Simulation summary

formula; symmetry; system; method; remark; result
4H-silicon carbide; P6₃mc, no. 186; vanadium-for-silicon substitution, 4H polytype, charge 0, spin 1/2, on the quasi-cubic site of Si, about Cs symmetry, nucleus: V with 4 C at 1.95 to 1.99 Å, part of the defect and with the most spin; PBEsol on HSE06 geometries; "a mean over unlike nuclei or directions; not a gapped ground state in this method"; net spin on the atom (in its Voronoi cell) 0.918 electrons
(101) face of α-cristobalite (SiO₂) bearing 4.9 single silanols (≡Si–OH) per square nanometre; -; "reaction O-GaEt(OH)* + H2O → O-Ga(OH)2* + C2H6 (co-reactant's ligand exchange; following O-H* + GaEt3 → O-GaEt2* + C2H6 and then O-GaEt2* + H2O → O-GaEt(OH)* + C2H6; the grafted Ga is bonded to one O and one OH of the surface), computational cell spanning 1.63 nm^2"; HSE06-D3(BJ)//r²SCAN+rVV10 with a ωB97M-V cluster correction; not checked against measurements; "reaction energy (from the separated reactants to the separated products) -0.01 eV; reaction energy (from the separated reactants to the adsorbed products, before desorption) -0.32 eV; desorption energy of the gaseous product 0.31 eV"
Ti5Si3; P63/mcm; Cr on Ti's site, the lowest of the inequivalent sites; r2SCAN; not checked against measurements; solution energy (against bulk Cr and bulk Ti) 0.74 eV
indium phosphide; -; silicon-for-indium substitution neighboring an indium vacancy, charge -1, spin 1/2, about C1 symmetry, nucleus: In with 4 P at 2.54 to 2.61 Å, 2.55 Å from the atom with the most spin; HSE06; the isotropic part lacks core polarization; "principal ¹¹⁵In hyperfine value (smallest in size) -101 MHz; principal ¹¹⁵In hyperfine value (middle in size) -108 MHz; principal ¹¹⁵In hyperfine value (largest in size) -113 MHz"
polar orthorhombic (Pca21) ZrO₂ with V on 3.12% of the cation sites and N on 1.56% of the anion sites; -; zero pressure, one Zr₃₁VO₆₃N SQS; r²SCAN+rVV10; -; "effective coordination number of V 3.9; mean bond length of V 1.835 Å; effective coordination number of Zr 6.7; mean bond length of Zr 2.143 Å; effective coordination number of O 3.4; mean bond length of O 2.138 Å"
amorphous Al2SiO5; -; reaction Si-O + HCl → Si-Cl + H-O of one molecule with one Si-O bond, at one 1.61 Å bond picked for a low product, with the attacked Si bonded to 4 O, and the leaving O to 1 Si and 1 Al at an angle of 113° to the bond; r²SCAN+rVV10; "a learned potential made the glass; other bonds change too; the molecule splits at another bond first"; zero-point correction to the reaction energy (from the free gas and the empty glass) 0.14 eV
alpha-quartz germanium dioxide; P3₁21, no. 152; aluminum-for-germanium substitution, charge +1, spin 1, about C2 symmetry, nucleus: Ge with 4 O at 1.73 to 1.76 Å, 4.02 Å from the atom with the most spin, mean of 2 alike; r²SCAN on HSE06 geometries; the isotropic part lacks core polarization; "isotropic ⁷³Ge hyperfine coupling a 1.22 MHz; axial ⁷³Ge hyperfine coupling b (A∥ = a + 2b) -0.03 MHz"
I loss from SiHI₂* to give SiHI* and I* on the Si-terminated (210) facet of HfSi (axis convention b < c < a); -; -; RPBE//rev-vdW-DF2; "not checked against measurements; an adsorbate has partly split"; reaction energy (each species adsorbed separately) -0.27 eV
reaction Ru(cymene)(chd)* → Ru(chd)* + cymene* on Ru(10-15); -; chd: 1,3-cyclohexadiene, cymene: p-cymene; RPBE//rev-vdW-DF2; "an adsorbate's ring lies on the surface, and has nearly left its metal; the barrier may be too low, as DFT didn't follow the whole path"; activation barrier from the adsorbed reactant 0.78 eV
bare Si(100), with buckled dimers (p(2×2)); -; reaction SiH2Cl2 → SiH2Cl* + Cl* (dissociative adsorption), 1.18 nm² cell; r²SCAN+rVV10; -; "zero-point correction to the activation barrier (from the adsorbed state) -0.01 eV; zero-point correction to the transition-state energy (relative to the separated reactants) 0.01 eV; zero-point correction to the adsorption energy before reaction 0.02 eV; zero-point correction to the reaction energy (from the separated reactants to the product) 0.02 eV"
intermediate (local minimum) of W-O bond breaking in WO₂(OH)-OWO₂OH (WO₃ cluster model) by HF and H₃O⁺ in water; -; "3 further explicit waters, etchant at 1 mol/L, its parts already together, a path on which the metal first binds the new group; at this point: with the bond whole and a new group other than water on the metal"; B3LYP-D4/C-PCM; -; "W-O distance (bond to the leaving group) 1.929 Å; W-F distance (new bond) 1.923 Å; angle between the new bond and the bond to the leaving group 152 degrees"
monoclinic hafnium oxide; P2₁/c, no. 14; calcium-for-hafnium substitution neighboring a fluorine interstitial, total magnetization (μB): 1 for q = -2, 0 for q = -3, metastable minimum for q = -2; DD-r²SCAN; "one charge is never the lowest (negative U); the host also self-traps holes; from an extrapolated curve; such barriers missed their lab check, and real ones can be far lower"; classical capture barrier from the configuration-coordinate curves (hole capture at charge -3) 0.15 eV
product complex for the gas-phase ligand-exchange reaction SnH₂Cl₂ + AlH₃ → SnH₃Cl + AlH₂Cl; -; S = 0; ωB97X-D3(BJ); -; "Sn-Cl distance (bond that the reaction breaks) 3.30 Å; Sn-Cl Mayer bond order (bond that the reaction breaks) 0.11; Al-H distance (bond that the reaction breaks) 3.45 Å; Al-H Mayer bond order (bond that the reaction breaks) 0.00; Sn-H distance (bond that the reaction forms) 1.68 Å; Sn-H Mayer bond order (bond that the reaction forms) 0.95"
interstitial B at the coincidence interface of tetragonal MoSi2(110) with TiN(001); -; interfacial solute density of one atom per 1.06 nm², 6:12 surface cells in coincidence at 1.7°, TiN side strained by 2.7% and -3.8%; PBEsol; "the same calculation in r2SCAN missed its lab check; an idealized interface, with no sites tried inside the TiN"; Rice-Wang change in the work of separation per solute atom (negative if embrittling) (solute on the MoSi2 fracture surface) 1.14 eV
one additional H atom incorporated in an amorphous Ta₅₀Si₂₀N₃₀ matrix; -; mean over configurations, highest saddle point along the easiest infinite (percolating) pathway; r2SCAN; a learned potential made the glass; "distance from H to the nearest host atom 1.72 Å; coordination number of H 2.7"
formation of IrH(Me-amd)(OH)(CO) from Ir(Me-amd)(CO) and H₂O by gas-phase oxidative addition; -; Me-amd: N,N'-dimethylacetamidinate; ωB97X-D3(BJ); -; "activation entropy at 298 K and 1 bar (from separated reactants, singlet path) -160.8 J/(mol K); zero-point contribution to the activation enthalpy (from separated reactants, singlet path) -1.2 kJ/mol"
Ti substituting for Si at the coincidence interface of tetragonal WSi2(110) with Ta-terminated WC-type TaN(0001); -; one solute atom per 0.71 nm², matched at 4:9 surface cells, rotated by 0.2°, TaN strained by 3.1% and 2.3%; r2SCAN; "not checked against measurements; an idealized interface, with no sites tried inside the TaN"; segregation energy from a substitutional site in bulk WSi2 (negative if bound) (most stable site) -1.24 eV
polar orthorhombic (Pca21) HfO2 with Tb on 12.5% of the cation sites and compensating vacancies on 3.12% of the O sites; -; stress-free, one quasi-random Hf28Tb4O62 cell, uniform polarization reversal with the polar and spacer layers swapping roles; r²SCAN+rVV10; -; "mean travel of the anions relative to the cations 0.481 Å; effective charge of an anion over its travel -1.96 e"
the gas-phase dissociative electron attachment e⁻ + Pd(OH)(hfac) → Pd(OH)⁻ + hfac; -; hfac: hexafluoroacetylacetonato; r²SCAN-D4//ωB97X-D3(BJ); not checked against measurements; thermochemical threshold energy at 0 K 1.96 eV
hydroxylated α-Al₂O₃(0001), with 15.3 bridging OH per nm²; -; reaction O-H* + In(acac)3 → O-In(acac)2* + Hacac (first ligand exchange), computational cell spanning 1.37 nm^2; r²SCAN+rVV10; -; "highest occupied level of the slab (before the step, relative to vacuum) -5.57 eV; lowest unoccupied level of the slab (before the step, relative to vacuum) -0.60 eV; highest occupied level of the slab (after the step, with any gaseous product gone, relative to vacuum) -5.33 eV; lowest unoccupied level of the slab (after the step, with any gaseous product gone, relative to vacuum) -2.06 eV"
gallium arsenide; -; gallium antisite on the arsenic site neighboring an arsenic vacancy, total magnetization (μB): 0 for q = +1, 1 for q = 0, metastable minimum for q = 0; HSE06 + one-dimensional multiphonon theory; "depends on where the coupling is taken; such values missed their lab check badly, and real capture can be far faster"; "direct multiphonon capture cross-section at 300 K (hole capture at charge 0) 5.8e-15 cm²; direct multiphonon capture cross-section at 150 K (hole capture at charge 0) 3.1e-15 cm²; direct multiphonon capture cross-section at 450 K (hole capture at charge 0) 8.7e-15 cm²; direct multiphonon capture coefficient at 300 K (hole capture at charge 0) 8.9e-08 cm³/s; activation energy of the capture cross-section near 300 K (hole capture at charge 0) 0.03 eV"
Cl diffusion along the Σ27 (115)[1-10] symmetric tilt grain boundary in fcc Cu; -; -; RPBE; the same calculation in r2SCAN missed its lab check; "migration barrier of the pair of substitutional Cl and a vacancy on Cu sites (along [1-10]) 0.66 eV; migration barrier of the pair of substitutional Cl and a vacancy on Cu sites (along [55-2]) 0.93 eV; migration barrier of the Cl interstitial or interstitialcy (along [1-10]) 0.38 eV; migration barrier of the Cl interstitial or interstitialcy (along [55-2]) 1.25 eV"
aqueous half-reaction [GeCl2(OH)2(H2O)] + 2 e⁻ ⇌ [GeCl2(OH)2]²⁻ + H2O; -; -; DLPNO-CCSD(T)/CBS//B3LYP-D4 plus ωB97M-V/SMD solvation with no outer waters and a literature proton hydration energy; "the same calculation in ωB97M-V/SMD missed its lab check; the method's mean absolute error on like measurements is 0.29 V"; standard reduction potential vs SHE -0.39 V
magnesium (101̄1) surface; P6₃/mmc, no. 194; 17.0 Å slab model cleaved across an interlayer gap of 2.02 Å, relaxed with (1×1) periodicity, Mg atom nearest the vacuum; r2SCAN; -; "outward displacement from the bulk site 0.02 Å; lateral displacement from the bulk site 0.02 Å; shortest Mg-Mg distance 3.124 Å"